Calculated properties

r2SCAN+rVV10 predicts that L10 MnPt(110) on a cubic CaF2(110) substrate (remark: this method failed a lab check: work of separation) has a W_sep of 0.90 J m⁻².
r2SCAN+rVV10 predicts that zinc-blende BeTe(110) on a tetragonal ZnSiAs2(110) substrate, lattice match 3 has a W_sep of 0.47 J m⁻², a closest atomic contact across the interface of 2.17 angstrom and a dipole-induced energy shift at the interface of -0.23 eV.
r2SCAN+rVV10 predicts that cubic LaPt2(100) on an orthorhombic Ir3Si4(100) substrate has a W_sep of 3.25 J m⁻², a minimum distance across the interface d_min of 2.29 angstrom and a work function of LaPt2 minus that of Ir3Si4 of -0.49 eV.
r2SCAN+rVV10 predicts that tetragonal Ta2Si(112) on a cubic Ti2C(111) substrate has a W_sep of 4.78 J m⁻², a minimum distance across the interface d_min of 2.07 angstrom and a work function of Ta2Si minus that of Ti2C of -0.92 eV.
r2SCAN+rVV10 predicts that hexagonal ZnS(10-10) [4H polytype] on a tetragonal PbTiO3(100) substrate has a W_sep of 0.88 J m⁻², a minimum distance across the interface d_min of 1.99 angstrom and a dipole-induced potential shift at the interface of 1.20 eV.
r2SCAN+rVV10 gives Cmcm ZrSi2(010) on P4/nmm ZrSiSe(001) a W_sep of 2.35 J m⁻², a minimum distance across the interface d_min of 2.79 angstrom and a work function of ZrSi2 minus that of ZrSiSe of -1.46 eV.
r2SCAN+rVV10 predicts that Cmc21 BaZnF4(010) on Fd-3m Lu2Sn2O7(110) has a W_sep of 0.76 J m⁻², a minimum distance across the interface d_min of 2.12 angstrom and a dipole-induced potential shift at the interface of -0.02 eV.
r2SCAN+rVV10 predicts that the Mo(110)/MgF2(100) (rutile type) interface (remark: this method failed a lab check: a work of adhesion's change between two substrates) has a W_sep of 0.66 J m⁻², a W_ad (capped at 2γ_metal) of 0.66 J m⁻² and a Young's contact angle of 144 °.
r2SCAN+rVV10 gives the Cr(110)/CaWO4(001) (scheelite type) interface (remark: this method failed a lab check: a work of adhesion's change between two substrates) a W_sep of 1.54 J m⁻², a W_ad (capped at 2γ_metal) of 1.54 J m⁻² and a Young's contact angle of 121 °.
r2SCAN+rVV10 gives the Cu3Au(111)/VB(101) (CrB type) interface a W_sep of 3.42 J m⁻², a W_ad (capped at 2γ_metal) of 3.26 J m⁻², a Young's contact angle of 0 ° and an equilibrium interfacial distance d_0 of 1.61 angstrom.
r2SCAN+rVV10 predicts that tetragonal AgAlS2(101) on a zinc-blende BeTe(110) substrate has a W_sep of 0.38 J m⁻², a minimum distance across the interface d_min of 2.09 angstrom and a dipole-induced potential shift at the interface of 0.40 eV.
r2SCAN+rVV10 predicts that cubic GaN(100) on a cubic CaS(100) substrate has a W_sep of 1.10 J m⁻², a minimum distance across the interface d_min of 2.26 angstrom and a dipole-induced potential shift at the interface of 0.47 eV.
r2SCAN+rVV10 gives hexagonal Pd2Si(10-10) on a rhombohedral SrCN2(01-12) substrate (remark: this method failed a lab check: work of separation) a W_sep of 0.76 J m⁻².
r2SCAN+rVV10 gives hexagonal Ta2GaC(0001) on a tetragonal W5Si3(101) substrate a W_sep of 4.86 J m⁻², a minimum distance across the interface d_min of 2.53 angstrom and a work function of Ta2GaC minus that of W5Si3 of 0.26 eV.
r2SCAN+rVV10 gives R-3m Th3N4(0001) on Pnma SrZnO2(001) a W_sep of 1.74 J m⁻², a minimum distance across the interface d_min of 2.08 angstrom and a dipole-induced potential shift at the interface of 0.00 eV.
r2SCAN+rVV10 gives C49 ZrSi2(010) on an antiperovskite Ti3InN(100) substrate a W_sep of 3.91 J m⁻², a minimum distance across the interface d_min of 1.90 angstrom and a work function of ZrSi2 minus that of Ti3InN of 1.75 eV.
r2SCAN+rVV10 gives I4/mmm Y2BiO2(001) on Fm-3m PbSe(100) (remark: this method failed a lab check: work of separation) a W_sep of 1.76 J m⁻².
r2SCAN+rVV10 predicts that C2/c Li3TaO4(001) on P4/nmm SmSF(001) has a W_sep of 0.81 J m⁻², a minimum distance across the interface d_min of 2.22 angstrom and a dipole-induced potential shift at the interface of -1.20 eV.
r2SCAN+rVV10 predicts that cubic Ni3Ge(100) on a rhombohedral LaCuO3(01-12) substrate has a W_sep of 4.10 J m⁻², a minimum distance across the interface d_min of 1.86 angstrom and a work function of Ni3Ge minus that of LaCuO3 of -1.18 eV.
r2SCAN+rVV10 gives the Pt(001)/SrF2(111) (fluorite type) interface (remark: this method failed a lab check: a work of adhesion's change between two substrates) a W_sep of 0.58 J m⁻², a W_ad (capped at 2γ_metal) of 0.58 J m⁻² and a Young's contact angle of 140 °.
r2SCAN+rVV10 gives orthorhombic ZrGe2(021) on a rhombohedral RbLaSe2(0001) substrate (remark: this method failed a lab check: work of separation) a W_sep of 0.27 J m⁻².
r2SCAN+rVV10 predicts that orthorhombic Sb2Se3(100) on a tetragonal BaSrTi2O6(110) [perovskite (100)] substrate has a W_sep of 0.42 J m⁻², a minimum distance across the interface d_min of 2.66 angstrom and a dipole-induced potential shift at the interface of -0.31 eV.
r2SCAN+rVV10 predicts that monoclinic As2Se3(010) on an orthorhombic SrGa2Te4(010) substrate has a W_sep of 0.32 J m⁻², a minimum distance across the interface d_min of 3.10 angstrom and a dipole-induced potential shift at the interface of 0.28 eV.
r2SCAN+rVV10 gives rhombohedral YOF(0001) on a tetragonal RbN3(100) substrate a W_sep of 0.36 J m⁻², a minimum distance across the interface d_min of 2.62 angstrom and a dipole-induced potential shift at the interface of 0.55 eV.
r2SCAN+rVV10 predicts that the Zr(0001)/BaF2(110) (fluorite type) interface (remark: this method failed a lab check: a work of adhesion's change between two substrates) has a W_sep of 0.89 J m⁻², a W_ad (capped at 2γ_metal) of 0.89 J m⁻² and a Young's contact angle of 123 °.
r2SCAN+rVV10 gives hexagonal Pt2Si3(0001) on a hexagonal MoSe2(0001) substrate (remark: this method failed a lab check: work of separation) a W_sep of 0.69 J m⁻².
r2SCAN+rVV10 predicts that α-Al(111) on a rhombohedral As(0001) substrate has a W_sep of 0.67 J m⁻², a minimum distance across the interface d_min of 2.65 angstrom and a work function of Al minus that of As of -0.29 eV.
r2SCAN+rVV10 predicts that I-42d AgGaSe2(101) on I4/m Ga2Te5(100) has a W_sep of 0.40 J m⁻², a minimum distance across the interface d_min of 2.74 angstrom and a dipole-induced potential shift at the interface of 0.20 eV.
r2SCAN+rVV10 gives Au(001) on RhSi(110) (FeSi structure) a W_sep of 2.51 J m⁻², a W_ad (capped at 2γ_metal) of 2.51 J m⁻² and an equilibrium interfacial distance d_0 of 1.68 angstrom.
r2SCAN+rVV10 predicts that CsCl-type HoHg(100) on a tetragonal BaHfN2(001) substrate (remark: this method failed a lab check: work of separation) has a W_sep of 1.40 J m⁻².
r2SCAN+rVV10 gives R3m InGaZnO4(11-20) on Fm-3m Ar(111) a W_sep of 0.18 J m⁻², a minimum distance across the interface d_min of 3.02 angstrom and a dipole-induced potential shift at the interface of 0.26 eV.
r2SCAN+rVV10 predicts that tetragonal CsAgO(110) on a hexagonal GaN(11-20) substrate has a W_sep of 0.59 J m⁻², a minimum distance across the interface d_min of 1.90 angstrom and a dipole-induced potential shift at the interface of -2.27 eV.